{"compound": "melt-quenched amorphous Si₁₅.₉Ca₁₄.₇B₁₁.₃O₄₇N₁₁", "method": "r2SCAN+rVV10", "remark": "a learned potential made the glass", "electronic dielectric constant ε_el": 2.85, "static relative permittivity": 8.41}